formula	space group	case	theory	remark	result	experiment
wurtzite InAs	P63mc	-	GFN1-xTB (tight binding)	-	G_H 14.65 GPa; Young's modulus E in the Hill approximation 40.25 GPa; C11 73.58 GPa; C12 44.42 GPa; C13 37.84 GPa; C33 90.76 GPa	InAs (F-43m): shear modulus 28 GPa, Young's modulus 74 GPa
PbPTe3	-	sheet	LDA	-	electron affinity χ 4.3 eV	-
SnSSe	-	sheet, biaxially strained in plane by -2%	PBEsol	doubtful	ionization potential 6.0 eV	-
SnCuO₂	I4mm	-	LDA	-	theoretical band gap 0.0 eV	-